At the DFT-HSE06 level, the Ga_i defect in monoclinic Y4Ga2O9 (yttrium gallium oxide) in P21/c, No. 14 shows a (+3/+1) CTL above the VBM of 3.12 eV and a (+3/+1) CTL below the CBM of 2.21 eV.
At the PBE0 level, a nearest-neighbor Hf_Al–Zr_Al pair in wurtzite AlN in P63mc, No. 186 shows a (+2/+1) CTL above the VBM of 3.91 eV, a (+1/0) CTL above the VBM of 4.58 eV and a (0/-1) CTL above the VBM of 5.32 eV.
At the r²SCAN with HSE06 band edges level, the F_Se defect in pyrite-type RuSe2 shows a (+1/0) CTL above the VBM of 1.02 eV and a (+1/0) CTL below the CBM of 0.24 eV.
At the r²SCAN with HSE06 band edges level, interstitial Li in Mg2Si in Fm-3m shows a (+1/0) CTL above the VBM of 0.55 eV and a (+1/0) CTL below the CBM of 0.01 eV.
At the DD-RSH-CAM level, the Vac_O defect in triclinic SrBi6O4(PO4)4 in P-1, No. 2 (2i site at (0.32, 0.91, 0.9)) shows a (+2/0) CTL above the VBM of 3.23 eV and a (+2/0) CTL below the CBM of 2.81 eV.
According to PBE0, Cl on O's site next to Zn on Al's site in α-Al2O3 in R-3c (remark: at or just beyond a band edge in HSE06) has a (0/-2) CTL above the VBM of 8.49 eV and a (0/-2) CTL below the CBM of 0.36 eV.
According to r²SCAN+rVV10 with HSE06 band edges, As vacancy in InGaAs2 in I-42d (remark: further charges may be stable) has a (+1/-1) CTL above the VBM of 0.83 eV and a (+1/-1) CTL below the CBM of 0.03 eV.
At the PBE0 level, a nearest-neighbor La_Hf–Cu_i pair in monoclinic HfO2 shows a (+2/+1) CTL above the VBM of 1.30 eV, a (+1/0) CTL above the VBM of 2.99 eV and a (0/-2) CTL above the VBM of 5.40 eV.
According to DFT-HSE06, the As_B defect in cubic BAs has a (+2/+1) CTL above the VBM of 0.83 eV, a (+2/+1) CTL below the CBM of 1.00 eV, a (+1/0) CTL above the VBM of 1.30 eV and a (+1/0) CTL below the CBM of 0.53 eV.
At the DFT-r2SCAN level, a nearest-neighbor In_Ga–S_O pair in beta-Ga2O3 (remark: In_Ga–S_O(+4) may not be converged) shows a (+4/+2) CTL above the VBM of 0.18 eV.
At the DD-RSH-CAM level, O vacancy in Ba2Al2O5 in Imma (remark: further charges may be stable; The perfect crystal gains by a distortion that a defect or a carrier set off in another calculation, so it is probably unstable at 0 K, and these numbers are for the undistorted form; From another starting structure this defect rearranged the whole cell, so a lower form exists, its energies are upper limits, and its levels may be wrong) shows a (+2/+1) CTL above the VBM of 2.82 eV, a (+2/+1) CTL below the CBM of 2.78 eV, a (+1/0) CTL above the VBM of 3.25 eV and a (+1/0) CTL below the CBM of 2.35 eV.
According to DD-RSH-CAM, the Si_Ga defect in tetragonal double perovskite Sr2GaSbO6 has a (+1/0) CTL above the VBM of 4.61 eV and a (+1/0) CTL below the CBM of 0.01 eV.